r²SCAN gives interstitial Ta in monoclinic HfO2 in P21/c (charge +3) (remark: such values missed their lab check; the ground state's spin is unsure) an initial-state O 1s ΔBE referenced to the defect-free host (1 atom, distance to defect center 2.0 Å, algebraic minimum over 2 nonequivalent sites at that distance) of 1.16 eV, an initial-state ΔEB(O 1s) w.r.t. perfect crystal (one atom at r = 2.0 Å from defect center, higher-valued of 2 site types at this r) of 1.61 eV, an initial-state O 1s core-level binding energy shift relative to pristine bulk for an atom 2.1 Å from the defect center (3rd highest value among 3 inequivalent site types at that distance) of 1.06 eV, an initial-state O 1s core-level binding energy shift relative to the pristine crystal for an atom 2.1 Å from the defect center (2nd highest value among 3 inequivalent site types at that distance) of 1.33 eV, an O 1s binding energy shift from the defect-free crystal in the initial-state approximation, for one atom 2.1 Å from the defect centre (highest value of 3 site types at this distance) of 1.40 eV and an initial-state O 1s BE shift vs. pristine bulk (one atom, 2.3 Å from defect center) of 0.98 eV.